Computed values

Crystal & System & Theory & Remark & Minimum N-Ge distance between adsorbate N and surface Ge [Å] & Largest change in N–H bond distance upon adsorption [Å] \\
\hline
NH2 adsorbed on Ge(100)-(2×1), with one H on each dimer atom & coverage 0.78 per nm², intact & r2SCAN+rVV10 & at best metastable, as a reacted form is lower in r2SCAN+rVV10; a bond of the surface opens & 1.86 & -0.011 \\